PBEsol run on CsTmS2 (space group R-3m), +1% biaxial strain in the (0001) plane finished: largest spin moment on one atom = 1.641 μB, mean in-plane stress, positive in tension = 0.756 GPa